When a substrate-free Hf0.5Zr0.5O2 film 4 cation layers thick, cut parallel to the (110) plane of the tetragonal P42/nmc crystal (indices based on a 3.6 × 3.6 × 5.2 Å unit cell, layered Hf/Zr ordering, 2 adsorbed H2O per face, 26 Å² surface cell) is calculated with LDA on r2SCAN+rVV10 geometries (remark: not checked against measurements; sensitive to the arrangement of H), the magnitude of the difference between its faces' vacuum levels is 0.00 eV.

When a substrate-free ZrO2 film 6 cation layers thick, cut parallel to the (001) plane of the tetragonal P42/nmc crystal (orientation given for a 3.6 × 3.6 × 5.2 Å bulk cell, each surface carrying 3 adsorbed H2O per 26 Å²) is calculated with r2SCAN on r2SCAN+rVV10 geometries (remark: not checked against measurements; the film left that phase as it relaxed, and what it became depends on the search; some molecules are loosely bound and turn easily; sensitive to the arrangement of H), the magnitude of the difference between its faces' vacuum levels is 0.20 eV.

When a freestanding HfO2 membrane with (100) faces and 6 cation layers, derived from the antipolar orthorhombic Pbca polymorph (orientation given for a 10.0 × 5.2 × 5.0 Å bulk cell, each surface carrying 2 adsorbed HF per 26 Å²) is calculated with PBEsol on r2SCAN+rVV10 geometries (remark: not checked against measurements; sensitive to the arrangement of H), the magnitude of the difference between its faces' vacuum levels is 0.00 eV.

When an unsupported ultrathin film of rutile-phase TiO2 (P42/mnm) consisting of 6 cation planes parallel to (101) (1:1 replacement of oxygen by NH, 2 per side in a 50 Å² (2×1) cell) is calculated with r2SCAN on r2SCAN+rVV10 geometries (remark: not checked against measurements; sensitive to the arrangement of H), the magnitude of the difference between its faces' vacuum levels is 0.01 eV.